DFT results

HSE06 ΔSCF on r²SCAN geometries gives Mo on W's site next to a vacancy of Se in 2H-WSe2 in P63/mmc (2H polytype, at the measured lattice, charge 0, atom: Se with 1 Mo at 2.49 Å and 2 W at 2.49 Å, 2.5 Å from the defect) (remark: such values missed their lab check, which had only other elements) a binding-energy shift of the Se 3d photoemission peak from its position in the defect-free material of -0.12 eV.

PBEsol ΔSCF on r²SCAN geometries gives Se on O's site in InGaZnO4 in P2/m (Ga and Zn ordered in rows, charge +2, on the O site with 2 Ga at 1.90 Å and 2 Zn at 1.99 to 2.34 Å, atom: Se with 1 O at 1.84 Å, 1 Zn at 2.32 Å and 2 Ga at 2.41 to 2.42 Å, part of the defect) (remark: such values missed their lab check, which had only other elements) a Se 3d core-level shift with respect to Se_O in the 0 charge state of 2.63 eV.

r²SCAN ΔSCF gives a nitrogen–selenium defect pair (N_Si–Se_Si) in Si (charge +1, atom: Se with 3 Si at 2.42 Å, part of the defect) (remark: such values missed their lab check, which had only other elements; one k-point can split like atoms by about 0.3 eV; less sure, as charge may have moved towards the hole) a Se 3d core-level shift with respect to Se_Si in the 0 charge state of 0.40 eV and a final-state relaxation contribution to the Se 3d BE shift (reference: Se on the Si sublattice at charge 0) of 0.31 eV.

HSE06 ΔSCF on HSE06+D3(BJ) geometries predicts that a Se atom (bonded to 3 W at 2.50 to 2.55 Å; 3.1 Å from the defect's centre; 1.7 Å into the monolayer WSe2 from the interface) at a Se vacancy (charge -1; spin moment 1 μB; 1.6 Å into the monolayer WSe2 from the interface) in a stack of a-HfO2/ML-WSe2 (remark: atoms' shifts narrowly missed their lab check; one small model of the interface; the mean of any spin-split line) has a Se 3d core-level shift (CLS) referenced to the same atom in the defect-free cell of -0.32 eV.